Computed values

compound, case, method, remark, initial-state O 1s core-level binding energy shift relative to the O average in the defect-free film [eV], "O 1s BE shift (initial state only, same atom, defective minus pristine) [eV]"
amorphous oxide with a metal composition of In:Ga:Zn = 2:1:2, "O atom (bonded to 2 Ga and 2 Zn; 3.65 Å from the defect) at interstitial H (charge +1; as a hydroxyl; nearest metals Ga at 2.3 Å, Zn at 2.5 Å, In at 2.5 Å, Ga at 2.6 Å and Zn at 2.9 Å)", r2SCAN, "not checked against measurements; a learned potential made the glass; without the cell's charged background, about 0.2 eV higher per unit of positive charge; with the core hole its sign may differ", 0.25, 0.45
amorphous InGaZnO4 generated with a cooling rate of 3 K/ps, "O atom (bonded to 2 In and 1 Ga; 3.78 Å from the defect) at interstitial H (charge -1; as H on metal; nearest metals Ga at 1.7 Å, Zn at 1.8 Å, Ga at 2.5 Å, In at 2.9 Å and In at 3.2 Å)", r2SCAN, "not checked against measurements; a learned potential made the glass; usually not the lowest form at this charge; without the cell's charged background, about 0.2 eV higher per unit of positive charge; with the core hole its sign may differ", -0.07, -0.26
amorphous Ga-Zn oxide (Ga:Zn = 1:5), "O atom (of a hydroxyl; neighbours Zn at 1.93 Å (which has 4 O), Zn at 2.06 Å (4 O); H at 0.988 Å; 0.99 Å from the defect) at interstitial H (charge -1; as a hydroxyl; nearest metals Zn at 2.4 Å, Zn at 2.4 Å, Zn at 2.6 Å, Zn at 2.6 Å and Zn at 3.3 Å)", r2SCAN, "not checked against measurements; a learned potential made the glass; it may ionize in a larger cell; metals trap two of the electrons, and in HSE06 such forms are almost never as stable as charge +1; includes a lasting rearrangement of the glass; without the cell's charged background, about 0.2 eV higher per unit of positive charge; with the core hole its sign may differ", 0.11, -0.52
amorphous oxide with a metal composition of In:Ga:Zn = 1:4:1, "O atom (bonded to 3 Ga; to 1 In and 3 Ga without the defect; 2.81 Å from the defect) at an O vacancy holding one H (charge -1; as H on metal; the missing O was bonded to 1 In and 2 Ga; nearest metals Ga at 1.7 Å, In at 1.8 Å, Ga at 2.3 Å, Ga at 3.2 Å and Ga at 3.3 Å)", r2SCAN, "not checked against measurements; a learned potential made the glass; metals trap two of the electrons, and in HSE06 such forms are almost never as stable as charge +1; without the cell's charged background, about 0.2 eV higher per unit of positive charge; with the core hole its sign may differ", 0.08, -0.06